DFT results

We ran OFR2 on PtAu₅Ag₄ (P4/mmm, tetragonal) (remark: doubtful) and found that its density of states within about 0.4 eV of the Fermi level is 0.373 states/eV per atom.